We ran r²SCAN on an In atom (with a share of the trapped electrons; neighbours O at 2.08, 2.11, 2.12 and 2.63 Å; nearest metal In at 2.68 Å; 3.21 Å from the defect) at interstitial H (charge -1; as a hydroxyl; nearest metals Ga at 2.5 Å, Zn at 2.7 Å, In at 3.0 Å, In at 3.2 Å and Zn at 3.6 Å) in amorphous InGaZnO4 (remark: not checked against measurements; a learned potential made the glass; metals trap two of the electrons, and in HSE06 such forms are almost never as stable as charge +1; includes a lasting rearrangement of the glass; without the cell's charged background, about 0.2 eV higher per unit of positive charge; with the core hole its sign may differ) and found that its initial-state In 1s core-level shift (CLS) from the mean In binding energy in the defect-free film is -0.01 eV and its initial-state indium 1s core-electron binding energy minus that of the same atom without the defect is 0.45 eV.
When a Cl atom (bonded to B, and to Al of the surface; Cl-B 2.08 Å, Cl-surface Al 2.25 Å) of intact adsorbed BCl3 on a-Al2O3 with F coverage of 7.2 nm⁻² (at a coverage of 0.90/nm²) is calculated with r2SCAN+rVV10 (remark: one small patch, and a learned potential made the glass; the surface is metastable, as it has a lower form; partly dissociated, with a bond stretched by over 18%; at best metastable, as a reacted form is lower; a bond of the surface opens), the vertical offset Δz from the highest non-H atom of the pre-adsorption surface is 0.6 Å.